At the optB88-vdW level, KMg4Sb3 (R-3m) (+3% biaxial strain in the (0001) plane) (remark: without LO-TO splitting) shows an ω_max(Γ) of 295 cm⁻¹.
At the r2SCAN meta-GGA level, CsClF6 (R-3m) (+1% uniaxial strain along [11-20]) shows a calculated lowest direct bandgap of 3.628 eV.